With r2SCAN, we obtain for LaLu(BO3)2 [Pmc2_1] a calculated density of 6.14 g/cm³, an E_hull (compound itself excluded from the hull) of 18 meV/atom and an E_coh per atom of 7.09 eV per atom.

With r2SCAN+rVV10, we obtain for TlInS2-II a calculated density of 6.69 g/cm³, an E_hull (compound itself excluded from the hull) of -27 meV/atom and an E_coh per atom of 3.50 eV per atom.

Calculations on Cs2Na2SnSi11As10P2 [Pm] with r2SCAN yield a calculated density of 3.30 g/cm³, an E_hull (compound itself excluded from the hull) of 22 meV/atom and an E_coh per atom of 3.64 eV per atom.

Calculations on La3Bi5O12 [P1] with r2SCAN+U yield a calculated density of 7.50 g/cm³ and an E_hull (compound itself excluded from the hull) of 30 meV/atom.

With PBEsol, we obtain for CaIrSi [P4/nmm] a calculated density of 7.48 g/cm³, an E_hull (compound itself excluded from the hull) of 7 meV/atom and a DOS at the Fermi level of 0.51 per eV per atom.

With r2SCAN+rVV10, we obtain for KS9 [C2] a calculated density of 1.99 g/cm³, an E_hull (compound itself excluded from the hull) of 35 meV/atom and an E_coh per atom of 3.08 eV per atom.

Calculations on CsLaO2 [R-3m] with r2SCAN yield a calculated density of 5.94 g/cm³, an E_hull (compound itself excluded from the hull) of -70 meV/atom and an E_coh per atom of 5.37 eV per atom.

Calculations on Be4ThN4 [I4/m] with r2SCAN yield a calculated density of 6.78 g/cm³ and an E_coh per atom of 5.72 eV per atom.

With r2SCAN, we obtain for Cu2AlBTe4 [I-4] a calculated density of 5.73 g/cm³, an E_hull (compound itself excluded from the hull) of 93 meV/atom and an E_coh per atom of 3.47 eV per atom.

Calculations on GdHf3Ti8O23Cl [P1] with r2SCAN yield a calculated density of 5.67 g/cm³, an E_hull (compound itself excluded from the hull) of 83 meV/atom and an E_coh per atom of 6.90 eV per atom.

Calculations on SrSc2Hf4S12 [C2/m] with r2SCAN yield a calculated density of 4.32 g/cm³ and an E_coh per atom of 5.71 eV per atom.

With r2SCAN, we obtain for InNbO3 [R3m] a calculated density of 6.19 g/cm³, an E_hull (compound itself excluded from the hull) of 179 meV/atom and an E_coh per atom of 5.63 eV per atom.

With r2SCAN, we obtain for Hf2Zr2Tl2C3 [P-3m1] (spin-paired calculation) a calculated density of 10.84 g/cm³, an E_coh per atom of 6.43 eV per atom and a DOS at the Fermi level of 0.416 per eV per atom.

Calculations on Ti2InN MAX phase with r2SCAN yield a calculated density of 6.52 g/cm³, an E_hull (compound itself excluded from the hull) of -52 meV/atom, an E_coh per atom of 5.34 eV per atom and a DOS at the Fermi level of 0.55 per eV per atom. In experiments on it, the density is 6.54 g/cm³ (theoretical density from lattice parameters).

With r2SCAN+rVV10, we obtain for NbS3-HP [P2_1/m] a calculated density of 4.16 g/cm³, an E_coh per atom of 4.97 eV per atom and a DOS at the Fermi level of 0.114 per eV per atom. When NbS3 (distorted ZrSe3 type, P-1) is measured, the density is 4.143 g/cm³.

Calculations on Ta4Co3Au2 [I4/mcm] with r2SCAN yield a calculated density of 15.62 g/cm³, an E_hull (compound itself excluded from the hull) of 109 meV/atom, an E_coh per atom of 5.93 eV per atom and a DOS at the Fermi level of 0.71 per eV per atom.

Calculations on Cs2BaZn4Ga4Sb8O32 [P-4] with r2SCAN yield a calculated density of 6.14 g/cm³ and an E_coh per atom of 4.37 eV per atom.

With r2SCAN, we obtain for CsPt5Ga8 [P-3m1] a calculated density of 9.86 g/cm³, an E_hull (compound itself excluded from the hull) of 78 meV/atom, an E_coh per atom of 4.24 eV per atom and a DOS at the Fermi level of 0.41 per eV per atom.

Calculations on Ir9Zn5GaSi3 [P-6m2] with r2SCAN yield a calculated density of 14.90 g/cm³, an E_hull (compound itself excluded from the hull) of 231 meV/atom, an E_coh per atom of 5.16 eV per atom and a DOS at the Fermi level of 0.35 per eV per atom.

Calculations on Al2AsP [P3m1] with r2SCAN yield a calculated density of 3.06 g/cm³, an E_hull (compound itself excluded from the hull) of 13 meV/atom and an E_coh per atom of 4.04 eV per atom.

Calculations on Ba2GeSiBN [Imm2] with r2SCAN+rVV10 yield a calculated density of 4.51 g/cm³, an E_hull (compound itself excluded from the hull) of 32 meV/atom, an E_coh per atom of 4.94 eV per atom and a DOS at the Fermi level of 0.18 per eV per atom.

With r2SCAN+rVV10, we obtain for K4SnSe4 [P-42_1c] a calculated density of 3.20 g/cm³, an E_hull (compound itself excluded from the hull) of 22 meV/atom and an E_coh per atom of 3.17 eV per atom. When K4SnSe4 (orthorhombic) is measured, the density is 3.13 g/cm³ (single crystal, calculated from X-ray cell).

With r2SCAN, we obtain for Sr2AgReO6 [P2_1/c] a calculated density of 6.71 g/cm³, an E_hull (compound itself excluded from the hull) of 24 meV/atom and an E_coh per atom of 5.32 eV per atom.

Calculations on Ba3MgO4 [R-3c] with r2SCAN yield a calculated density of 5.50 g/cm³, an E_hull (compound itself excluded from the hull) of 134 meV/atom and an E_coh per atom of 5.08 eV per atom.